Zn4Hg4TeSSe6 (Pm) by TM (remark: doubtful: it includes the strain energy of another functional's geometry) -> formation energy referenced to the R3m phases of Zn2Hg2SSe3 and Zn2Hg2TeSe3 0.106 meV per atom